First-principles data

formula & symmetry & functional & remark & mixing energy relative to RbMgH2F and RbMgH2Cl in the P4/mmm structure [meV/atom] \\
\hline
Rb2Mg2H4ClF & I4/mmm & DFT (r2SCAN) & doubtful: the cell and its end members may not have kept one structure & 24.21 \\